Task: estimate the r²SCAN result for HfNi2Si2 (No. 139).
Answer: magnetic moment 0.00 μ_B/atom

Q: What does r²SCAN+rVV10 give for PbI2 (No. 14)?
A: The magnetic moment is 0.00 μ_B/atom.

Q: What does GGA-PBE give for Na2Li3Cu2Ge2 (No. 164) (wavelength: 633, thickness: 10)?
A: The CIE 1976 a,b chroma is 6, the flat-surface solar absorptance is 46 %, the daylight transmittance at a film thickness of 10 nm is 39 %, the hyperbolic bandwidth is 0.29 eV and the ΔR between polarizations at 633 nm is 18 points.

Q: What does HSE06 give for NaBiTi2O6 (R3)?
A: The E_form is -2.49 eV per atom.